| Formula | Symmetry | Method | Result | measured |
|---|---|---|---|---|
| Ti<sub>3</sub>Ta<sub>2</sub>Sb | P4/mmm | PBEsol | density 9.98 g/cm³; states at Fermi level 1.04 per eV per atom | - |
| SrPd2Bi2 | P21/m | r2SCAN+rVV10 | density 9.50 g/cm³; energy above competing phases -15 meV/atom; cohesive energy 3.82 eV/atom; states at Fermi level 0.41 per eV per atom | - |
| CsSr(N3)Cl2 | Pm | r2SCAN+rVV10 | density 2.78 g/cm³; energy above competing phases 98 meV/atom; cohesive energy 4.19 eV/atom | - |
| LaRh<sub>3</sub>C | Pm-3m | r2SCAN | density 10.06 g/cm³; energy above competing phases 29 meV/atom; cohesive energy 5.99 eV/atom; states at Fermi level 0.17 per eV per atom | - |
| LuInGa<sub>2</sub>O<sub>6</sub> | Cm | r2SCAN | density 6.90 g/cm³; energy above competing phases 39 meV/atom; cohesive energy 5.40 eV/atom | - |
| Ba<sub>4</sub>BeO<sub>3</sub>Te<sub>2</sub> | P6<sub>3</sub>/mmc | r2SCAN | density 4.83 g/cm³; cohesive energy 5.03 eV/atom | - |
| BaHfTe<sub>4</sub> | C2/m | r2SCAN+rVV10 | density 6.93 g/cm³; energy above competing phases 157 meV/atom; cohesive energy 4.20 eV/atom; states at Fermi level 0.39 per eV per atom | - |
| BaMn<sub>2</sub>As<sub>2</sub> | I4/mmm | r2SCAN | density 5.64 g/cm³; energy above competing phases -184 meV/atom; cohesive energy 3.84 eV/atom | - |
| K<sub>2</sub>Cd<sub>2</sub>GeAs | P4mm | r2SCAN | density 4.49 g/cm³; energy above competing phases 56 meV/atom; cohesive energy 2.09 eV/atom; states at Fermi level 0.19 per eV per atom | - |
| Th<sub>2</sub>Te<sub>4</sub>O<sub>11</sub>Cl<sub>2</sub> | P-1 | r2SCAN+rVV10 | density 5.74 g/cm³; energy above competing phases -9 meV/atom; cohesive energy 5.08 eV/atom | - |
| FeGeSe<sub>2</sub> | Aem2 | r2SCAN | density 4.97 g/cm³; cohesive energy 3.67 eV/atom | - |
| SrTl | Pm-3m | r2SCAN+rVV10 | density 7.40 g/cm³; cohesive energy 2.68 eV/atom | - |
| Sc<sub>2</sub>CI<sub>2</sub> | R-3m | r2SCAN+rVV10 | density 5.10 g/cm³; energy above competing phases 24 meV/atom; cohesive energy 4.91 eV/atom | - |
| CoSbSe | Pmn2<sub>1</sub> | r2SCAN+rVV10 | density 7.84 g/cm³; energy above competing phases -63 meV/atom; cohesive energy 3.82 eV/atom; states at Fermi level 0.12 per eV per atom | CoSbSe (marcasite type, Pnnm): density 7.68 g/cm³ (298 K, X-ray density) |
| Hf<sub>2</sub>NbIn | P4/mmm | r2SCAN+rVV10 | density 11.36 g/cm³; cohesive energy 5.89 eV/atom; states at Fermi level 0.825 per eV per atom | - |
| LiOsBe<sub>3</sub>Si | R3m | PBEsol | density 7.04 g/cm³; states at Fermi level 0.49 per eV per atom | - |
| Th2Be3Ge | P-6m2 | r2SCAN | density 8.25 g/cm³; energy above competing phases 116 meV/atom; cohesive energy 4.83 eV/atom; states at Fermi level 0.81 per eV per atom | - |
| KInF<sub>3</sub> | P-1 | r2SCAN | density 3.66 g/cm³; energy above competing phases 68 meV/atom; cohesive energy 3.88 eV/atom | - |
| Tl<sub>2</sub>Ga<sub>2</sub>Sb<sub>2</sub>O<sub>7</sub> | P-3m1 | r2SCAN | density 6.15 g/cm³; energy above competing phases 19 meV/atom; cohesive energy 4.20 eV/atom | - |
| ThS | P63/mmc | r2SCAN | density 9.26 g/cm³; energy above competing phases 55 meV/atom; cohesive energy 6.43 eV/atom; states at Fermi level 0.62 per eV per atom | ThS (Fm-3m): cohesive energy 6.55 eV per atom (heat of atomization); ThS (cubic, Fm-3m): density 9.56 g/cm³ |
| KTlO | Pnma | r2SCAN | density 6.01 g/cm³; energy above competing phases 32 meV/atom; cohesive energy 2.99 eV/atom | - |
| InRhTe<sub>2</sub> | P-3m1 | r2SCAN+rVV10 | density 7.60 g/cm³; energy above competing phases 139 meV/atom; cohesive energy 3.71 eV/atom; states at Fermi level 0.27 per eV per atom | - |
| Ta2W5Ru | P4/mmm | PBE | density 17.57 g/cm³; energy above competing phases 8 meV/atom; cohesive energy 8.26 eV/atom; states at Fermi level 0.64 per eV per atom | - |
| SrPtAs | P2<sub>1</sub>3 | PBEsol | density 8.47 g/cm³; states at Fermi level 0.16 per eV per atom | - |
| KPd2Se3 | P-3m1 | optB86b-vdW | density 5.38 g/cm³; energy above competing phases 14 meV/atom | - |
| KMgBO<sub>3</sub> | P2<sub>1</sub>3 | r2SCAN | density 2.57 g/cm³; energy above competing phases 1 meV/atom; cohesive energy 5.51 eV/atom | density 2.543 g/cm³ (powder, X-ray density, X-ray diffraction) |
| Li<sub>3</sub>SrPb<sub>2</sub> | P6/mmm | PBEsol | density 5.68 g/cm³; states at Fermi level 0.52 per eV per atom | - |
| SrCrO<sub>3</sub> | P4/mmm | r2SCAN+rVV10 | density 5.67 g/cm³; energy above competing phases -14 meV/atom; cohesive energy 5.60 eV/atom | - |
| MgPd<sub>4</sub>Al<sub>2</sub>Si | P4/mmm | r2SCAN | density 7.73 g/cm³; energy above competing phases 61 meV/atom; cohesive energy 4.49 eV/atom; states at Fermi level 0.31 per eV per atom | - |
| Zn<sub>2</sub>SbP<sub>2</sub>I | C2/c | r2SCAN+rVV10 | density 5.20 g/cm³; energy above competing phases 54 meV/atom; cohesive energy 2.74 eV/atom | - |
| Pb<sub>2</sub>PoSe | P4/mmm | r2SCAN+rVV10 | density 8.88 g/cm³; energy above competing phases 65 meV/atom; cohesive energy 3.27 eV/atom | - |
| Na<sub>2</sub>TlNb<sub>3</sub>O<sub>9</sub> | P3c1 | r2SCAN+rVV10 | density 5.91 g/cm³; energy above competing phases 41 meV/atom; cohesive energy 5.97 eV/atom | - |